Computed values

We ran harmonic transition-state theory on RPBE//rev-vdW-DF2 on the reaction Ru(C2H5)Cp(CO)2* → Ru(C2H4)Cp(CO)2* + H* on Ru(10-15) and found that its log₁₀ of the forward rate constant k_f (s⁻¹) at 200 °C is 0.7, its log₁₀ of the forward rate constant k_f (s⁻¹) at 300 °C is 2.8, its log₁₀ of the forward rate constant k_f (s⁻¹) at 400 °C is 4.2, its base-10 logarithm of the per-site reverse rate constant in s⁻¹ at 300 °C and unit coverages is -8.4 and its log10 of the reaction probability per gas-surface collision at 300 °C is -10.3.
When the reaction MoH2Cp2* + O* → MoH2(Cp)* + cyclo[CH(O)CHCHCHCH]* on Mo(110) is calculated with harmonic transition-state theory on rev-vdW-DF2 (remark: this method missed its lab check on barriers; a lower minimum lies just before the saddle), the log₁₀(k_1/s⁻¹), forward step, per site with θ = 1 for each adsorbed reactant, T = 200 °C is 4.0, the log₁₀(k_1/s⁻¹), forward step, per site with θ = 1 for each adsorbed reactant, T = 300 °C is 5.7 and the log₁₀(k_1/s⁻¹), forward step, per site with θ = 1 for each adsorbed reactant, T = 400 °C is 6.9.
When the elementary step WCl5* + SiCl3* → WCl4* + SiCl4* on Si-terminated tetragonal WSi2(112) is calculated with harmonic transition-state theory on r2SCAN+rVV10//rev-vdW-DF2 (remark: the same calculation in rev-vdW-DF2 missed its lab check on barriers; the saddle is mainly another motion than the bond's breaking; a reactant or product has no intact minimum; further bonds break past the saddle), the log₁₀(k_1/s⁻¹), forward step, per site with θ = 1 for each adsorbed reactant, T = 200 °C is -3.1, the log₁₀(k_1/s⁻¹), forward step, per site with θ = 1 for each adsorbed reactant, T = 300 °C is -0.6 and the log₁₀(k_1/s⁻¹), forward step, per site with θ = 1 for each adsorbed reactant, T = 400 °C is 1.1.
We ran harmonic transition-state theory on rev-vdW-DF2 on the decomposition of surface-bound CCHCHCO to surface-bound CCHCHC and O on Rh(111) already carrying 6.0 O adatoms per nm² (slab area 1.01 × 10⁻¹⁴ cm² per cell) (remark: this method missed its lab check on clean surfaces' barriers; the layer rearranges into a higher form than its reference, and a lower one may exist) and found that its log₁₀ of the forward rate constant k_f (s⁻¹) at 200 °C is -9.0, its log₁₀ of the forward rate constant k_f (s⁻¹) at 300 °C is -5.2, its log₁₀ of the forward rate constant k_f (s⁻¹) at 400 °C is -2.5 and its base-10 logarithm of the per-site reverse rate constant in s⁻¹ at 300 °C and unit coverages is -0.8.
When the reaction Al(C2H5)* → Al* + C2H5* on Al/Co-terminated CoAl(110) is calculated with harmonic transition-state theory on optB88-vdW//rev-vdW-DF2 (remark: the same calculation in rev-vdW-DF2 missed its lab check on barriers), the log₁₀ of the forward rate constant k_f (s⁻¹) at 200 °C is -1.9, the log₁₀ of the forward rate constant k_f (s⁻¹) at 300 °C is 0.5, the log₁₀ of the forward rate constant k_f (s⁻¹) at 400 °C is 2.2 and the base-10 logarithm of the per-site reverse rate constant in s⁻¹ at 300 °C and unit coverages is 7.1.
We ran harmonic transition-state theory on r2SCAN+rVV10//rev-vdW-DF2 on cyclo[CH(SiI3)CHCHCHCH]* → Cp(ads) + SiI3* on the Si-terminated (110) surface of Mo3Si (remark: the same calculation in rev-vdW-DF2 missed its lab check on barriers) and found that its log₁₀ of the forward rate constant k_f (s⁻¹) at 200 °C is 6.2, its log₁₀ of the forward rate constant k_f (s⁻¹) at 300 °C is 7.4, its log₁₀ of the forward rate constant k_f (s⁻¹) at 400 °C is 8.2, its base-10 logarithm of the per-site reverse rate constant in s⁻¹ at 300 °C and unit coverages is 1.9 and its log10 of the reaction probability per gas-surface collision at 300 °C is 0.0.
We ran harmonic transition-state theory on RPBE//rev-vdW-DF2 on the step MoO2Br2* + H* → MoO2Br* + HBr* on the Si-terminated (112) facet of the tetragonal phase of MoSi2 and found that its log₁₀(k_1/s⁻¹), forward step, per site with θ = 1 for each adsorbed reactant, T = 200 °C is 2.1, its log₁₀(k_1/s⁻¹), forward step, per site with θ = 1 for each adsorbed reactant, T = 300 °C is 4.1 and its log₁₀(k_1/s⁻¹), forward step, per site with θ = 1 for each adsorbed reactant, T = 400 °C is 5.5.
We ran harmonic transition-state theory on r2SCAN+rVV10//rev-vdW-DF2 on the reaction C2H4* + O* → CH2CH* + OH* on Ir(211) (remark: the same calculation in rev-vdW-DF2 missed its lab check on barriers) and found that its log₁₀(k_1/s⁻¹), forward step, per site with θ = 1 for each adsorbed reactant, T = 200 °C is -4.0, its log₁₀(k_1/s⁻¹), forward step, per site with θ = 1 for each adsorbed reactant, T = 300 °C is -0.9, its log₁₀(k_1/s⁻¹), forward step, per site with θ = 1 for each adsorbed reactant, T = 400 °C is 1.2 and its base-10 logarithm of the per-site reverse rate constant in s⁻¹ at 300 °C and unit coverages is -2.4.
When the reaction NH* + O* → OH* + N* on N/Ti-terminated TiN(100) is calculated with harmonic transition-state theory on r2SCAN+rVV10//rev-vdW-DF2 (remark: the same calculation in rev-vdW-DF2 missed its lab check on barriers), the log₁₀(k_1/s⁻¹), forward step, per site with θ = 1 for each adsorbed reactant, T = 200 °C is -1.8, the log₁₀(k_1/s⁻¹), forward step, per site with θ = 1 for each adsorbed reactant, T = 300 °C is 0.6, the log₁₀(k_1/s⁻¹), forward step, per site with θ = 1 for each adsorbed reactant, T = 400 °C is 2.2 and the base-10 logarithm of the per-site reverse rate constant in s⁻¹ at 300 °C and unit coverages is 10.4.
We ran harmonic transition-state theory on r2SCAN+rVV10//rev-vdW-DF2 on the decomposition of SiClF2* into SiF2* and Cl* over Si/Ti-terminated TiSi2(131) in the C54 phase (lattice constants ordered a < b < c) (remark: the same calculation in rev-vdW-DF2 missed its lab check on barriers) and found that its log₁₀ of the forward rate constant k_f (s⁻¹) at 200 °C is 12.2, its log₁₀ of the forward rate constant k_f (s⁻¹) at 300 °C is 12.2, its log₁₀ of the forward rate constant k_f (s⁻¹) at 400 °C is 12.2 and its base-10 logarithm of the per-site reverse rate constant in s⁻¹ at 300 °C and unit coverages is 7.3.
When the bond scission of adsorbed CH2NH that gives CH2* and NH* on the Si-terminated (110) surface of Mo5Si3 is calculated with harmonic transition-state theory on rev-vdW-DF2 (remark: this method missed its lab check on barriers; a much lower path may exist), the log₁₀ of the forward rate constant k_f (s⁻¹) at 200 °C is -3.8, the log₁₀ of the forward rate constant k_f (s⁻¹) at 300 °C is -0.8, the log₁₀ of the forward rate constant k_f (s⁻¹) at 400 °C is 1.4, the base-10 logarithm of the per-site reverse rate constant in s⁻¹ at 300 °C and unit coverages is -5.6 and the log10 of the reaction probability per gas-surface collision at 300 °C is -0.2.
When the reaction CH3N(C)CH2CN(CH3)CH3* → CH3N(C)CH2CN(CH2)CH3* + H* on Ni(111) is calculated with harmonic transition-state theory on optB88-vdW//rev-vdW-DF2 (remark: the same calculation in rev-vdW-DF2 missed its lab check on barriers), the log₁₀ of the forward rate constant k_f (s⁻¹) at 200 °C is 5.2, the log₁₀ of the forward rate constant k_f (s⁻¹) at 300 °C is 6.6, the log₁₀ of the forward rate constant k_f (s⁻¹) at 400 °C is 7.7 and the base-10 logarithm of the per-site reverse rate constant in s⁻¹ at 300 °C and unit coverages is 5.5.